First-principles data

Task: estimate the LDA result for N_i⁰ in In1 Na3 in #139 (supercell size: 32 atoms).
Answer: density of states within about 0.4 eV of the Fermi level 0.474 states/eV per atom

Q: What does PBEsol give for V_Hf⁰ in hafnium titanate in #7 (supercell size: 24 atoms) (remark: doubtful)?
A: The net spin moment of the cell is 4 μB.